Computed values

Compound; Space group; Case; Functional; Remark; γ_surf [J/m^2]
HfO6SnSr2; I4/m; (1 0 0) surface, 11.4 Å film; r2SCAN; -; 1.41
Rh3Ru; Pm-3m; (1 1 1) surface, 8.7 Å film; r2SCAN; -; 2.36
Pb4S2Se3Sn; Cm; (0 1 0) surface, 6.4 Å film; HSE06; -; 0.39
ScTiCo2; P4/mmm; (110) surface, 6.3 Å film; r2SCAN; doubtful; 2.12
Sr2MgSb2; Cmc21; (010) surface, 8.8 Å film; HSE06; -; 0.61
NSc3Zn; R-3c; (10-10) surface, 5.3 Å film; PBEsol; -; 1.82
HfPd2Si2; I4/mmm; (1 0 0) surface, 7.8 Å film; HSE06; doubtful: it includes the strain energy of another functional's geometry; 1.86
BiIrTh; F-43m; (1 1 0) surface, 9.6 Å film; PBEsol; -; 1.14
AlAu6Pd2; C2/m; (1 1 0) surface, 5.8 Å film; HSE06; doubtful: it includes the strain energy of another functional's geometry; 1.05
As2BIn3Sb2; Cm; (0 1 0) surface, 4.2 Å film; MACE-MPA-0+D3(BJ) (machine-learned potential); -; 0.54
AuMg4Pd3; R-3m; (11-20) surface, 9.0 Å film; PET-OMAD-S (machine-learned potential); -; 1.05
LaPdRhSi2; I-4m2; (1 0 0) surface, 8.3 Å film; MS-B86bl; doubtful: it includes the strain energy of another functional's geometry; 1.31
InNi8Sn2; Immm; (0 0 1) surface, 16.4 Å film; LDA; doubtful: it includes the strain energy of another functional's geometry; 2.20
BiInS2; P21/m; (1 0 0) surface, 12.5 Å film; SG4; doubtful: it includes the strain energy of another functional's geometry; 0.22
CTe2Y4; C2/m; (1 1 0) surface, 10.9 Å film; PET-OMAD-S (machine-learned potential); -; 0.95
B2RuTi2; P4/mbm; (1 0 0) surface, 11.6 Å film; HISS; doubtful: it includes the strain energy of another functional's geometry; 4.21
Mo4V; R-3m; (0001) surface, 13.4 Å film; PBEsol; -; 3.50
SSb2Sc3; P-3m1; (11-20) surface, 5.9 Å film; r2SCAN; -; 1.05
Co6Ti5Zn; Immm; (0 0 1) surface, 6.2 Å film; r2SCAN; doubtful; 2.61
Au3Ba2; R-3m; (10-11) surface, 12.2 Å film; LDA; doubtful: it includes the strain energy of another functional's geometry; 0.73
GeNiZr; P4/nmm; (1 0 0) surface, 13.3 Å film; HSE06; doubtful: it includes the strain energy of another functional's geometry; 2.28
Cd2OS; Cm; (0 1 0) surface, 7.7 Å film; HISS; doubtful: it includes the strain energy of another functional's geometry; 0.50
CuAuO2; P63/mmc; (10-10) surface, 12.9 Å film; r2SCAN; -; 0.73
Ag2BaInMg; I-4m2; (1 0 0) surface, 6.8 Å film; HISS; doubtful: it includes the strain energy of another functional's geometry; 0.64